Simulation summary

CaLa<sub>6</sub>Te<sub>8</sub> (I4/mmm, no. 139), neutral La vacancy (VLa), 30 atoms/cell; TM (remark: doubtful); average DOS within approximately ±0.4 eV of the Fermi level: 0.327 states/eV per atom
CaScSb (P4/nmm, no. 129), neutral Sc vacancy (VSc), 24 atoms/cell; r²SCAN; average DOS within approximately ±0.4 eV of the Fermi level: 0.817 states/eV per atom
La<sub>5</sub>In<sub>2</sub>As (I4/mcm, no. 140), substitutional Sn on the As site (SnAs), substitution level 1/4; PBEsol; average DOS within approximately ±0.4 eV of the Fermi level: 0.991 states/eV per atom
Cu<sub>4</sub>Al (P2<sub>1</sub>3, no. 198), substitutional Cd on the Al site (CdAl), substitution level 1/8; r²SCAN; average DOS within approximately ±0.4 eV of the Fermi level: 0.294 states/eV per atom
La<sub>2</sub>Sn<sub>5</sub> (P2/m, no. 10), neutral interstitial N atom (N<sub>i</sub>), 28 atoms/cell; PBEsol; average DOS within approximately ±0.4 eV of the Fermi level: 0.511 states/eV per atom
AuCu<sub>2</sub>Sn<sub>3</sub> (R-3c, no. 167), neutral Sn vacancy (VSn), 24 atoms/cell; HSE06; average DOS within approximately ±0.4 eV of the Fermi level: 0.307 states/eV per atom
Au3Ag7In2 (P3m1), neutral In vacancy (next to 6 Ag and 6 In), 48-atom cell; PBEsol; average DOS within approximately ±0.4 eV of the Fermi level: 0.300 states/eV per atom
Nb2WMo (P4/mmm), neutral Nb-on-W antisite, 32-atom cell; rev-vdW-DF2; average DOS within approximately ±0.4 eV of the Fermi level: 0.677 states/eV per atom
NbWMo<sub>6</sub> (P4/mmm, no. 123), substitutional Mn on the W site (MnW), substitution level 1/4; PBEsol; average DOS within approximately ±0.4 eV of the Fermi level: 0.588 states/eV per atom; spin polarisation in the vicinity of the Fermi level: 10.47 %; maximum atom-resolved spin moment: 1.827 μ_B
WAl<sub>5</sub> (P6<sub>3</sub>22, no. 182); WC; average DOS within approximately ±0.4 eV of the Fermi level: 0.187 states/eV per atom
Sr<sub>5</sub>BiAs<sub>2</sub> (I4/mcm, no. 140), neutral Sr vacancy (VSr) (3-fold site), 32 atoms/cell; optB88-vdW; average DOS within approximately ±0.4 eV of the Fermi level: 0.249 states/eV per atom
Ti<sub>5</sub>Cu<sub>3</sub>Al<sub>2</sub> (P3m1, no. 156), neutral Al-on-Cu antisite defect (AlCu) (site 2 of 3), 40 atoms/cell; r²SCAN; average DOS within approximately ±0.4 eV of the Fermi level: 0.755 states/eV per atom